Computed values

## gaseous Fe(CO)4(PF3)⁻, doublet, anion of: tetracarbonyl(trifluorophosphine)iron
ωB97X-D3(BJ) results
remark: the ion is at best metastable
shortest Fe–C bond length (central atom to ligand): 1.773 Å
maximum Fe–C distance (central atom to ligand): 2.064 Å
Fe–P separation: 2.074 Å
minimum C-Fe-C angle: 85 °
largest angle subtended at Fe by two C atoms: 179 °
smallest angle subtended at iron by its carbon and phosphorus neighbours: 87 °